With PBEsol, we obtain for neutral antisite Rh on the Ta sublattice (RhTa) in Cu2RhTa (I-4m2) (36-atom cell, μi = μi(pure element)) a defect formation enthalpy ΔHf of 0.50 eV. Calculations on an InKSe(110) slab (Cmcm) (thickness t = 11.8 Å) with r2SCAN yield an EA of 3.71 eV.